Simulation summary

Formula  System  Method  Remark  Molecular adsorption energy (negative if bound) [eV]
Ru(0001) (clean surface)  HfCl4 adsorbed on a full inhibitor layer of (dimethylamino)trimethylsilane (bound by SiMe3(NMe2) → SiC5H14N* + ½ H2; 1.9 per nm²), 1.57 nm² cell  optB88-vdW//r2SCAN+rVV10  not checked against measurements; it binds more strongly between the inhibitors  -0.51
OH-terminated amorphous SiO2 (4.1 OH nm⁻²)  MoCl5 adsorbed on a full inhibitor layer of HCOOH (bound by HCOOH + OH* → CHO2* + H2O; 4.1 per nm²), 1.45 nm² cell  optB88-vdW//r2SCAN+rVV10  not checked against measurements; one patch of a glass that a learned potential made; the slab has a lower form  -1.03
hydroxylated monoclinic ZrO2 (-111) surface with a bridging OH density of 4.5 nm⁻²  MoO2Cl2 adsorbed on a full inhibitor layer of bis(dimethylamino)dimethylsilane (bound by SiMe2(NMe2)2 + H* → SiC4H12N* + C2H7N; 2.3 per nm²), 1.33 nm² cell  HSE06-D3(BJ)//r2SCAN+rVV10  not checked against measurements; the reference layer relaxed to a lower form  -0.46
a-Si3N4 with an areal density of 4.3 per nm² for NH2 and 4.3 per nm² for NH  RuO4 adsorbed on a full inhibitor layer of methanesulfonic acid (bound by MeSO3H + NH2* → CH3SO3* + NH3; 3.4 per nm²), less one molecule per cell,, 1.16 nm² cell  rev-vdW-DF2//r2SCAN+rVV10  not checked against measurements; one patch of a glass that a learned potential made; the slab has a lower form  -0.58
Cu native-oxide surrogate, Cu2O(100) with 5.6 bridging OH per square nanometer  H2 adsorbed on a full inhibitor layer of acetic acid (bound by AcOH + OH* → C2H3O2* + H2O; 5.6 per nm²), 1.43 nm² cell  r2SCAN+rVV10  this method missed its lab check on layers' densities and losses; the reference surface relaxed to a lower form  -0.05
Mo(110) (clean surface)  MoO2Cl2 adsorbed on a full inhibitor layer of C6H6 (bound by C6H6 → C6H5* + ½ H2; 2.6 per nm²), 1.54 nm² cell  r2SCAN+rVV10  not checked against measurements; it binds more strongly between the inhibitors  -1.63
pristine TiN(100)  bis(ethylcyclopentadienyl)ruthenium adsorbed on a full inhibitor layer of N,N-dimethylaniline (bound by PhNMe2 → C8H10N* + ½ H2; 2.2 per nm²), less one molecule per cell,, 1.78 nm² cell  optB88-vdW//r2SCAN+rVV10  not checked against measurements; its electronic state is in doubt  -1.57
bare TiSi2(001) in the C54 phase  MoO2Cl2 adsorbed on a full inhibitor layer of acetic acid (bound by AcOH → C2H3O2* + H*; 3.2 per nm²), 1.57 nm² cell  r2SCAN+rVV10  not checked against measurements; the slab has a lower form  -2.15
Cu(111) (clean surface)  tetrakis(dimethylamido)hafnium adsorbed on a full inhibitor layer of (dimethylamino)dimethyl(octyl)silane (bound by SiMe2(nOct)(NMe2) → SiC12H28N* + ½ H2; 1.3 per nm²), 1.48 nm² cell  rev-vdW-DF2//r2SCAN+rVV10  not checked against measurements  -0.68
W(110) (clean surface)  hexamethyldisilazane adsorbed, 1.13 nm² cell  RPBE//r2SCAN+rVV10  not checked against measurements  1.08
amorphous MoO3 with 4.1 × 10¹⁴ OH/cm² (model of Mo native oxide)  H2 adsorbed, 1.46 nm² cell  ωB97M-V//r2SCAN+rVV10  not checked against measurements; one patch of a glass that a learned potential made  -0.12
OH-terminated amorphous TiO2 (4.1 OH nm⁻²)  bis(ethylcyclopentadienyl)ruthenium adsorbed on a full inhibitor layer of aniline (bound by aniline + OH* → C6H6N* + H2O; 2.7 per nm²), 1.46 nm² cell  r2SCAN+rVV10  not checked against measurements; one patch of a glass that a learned potential made  -1.10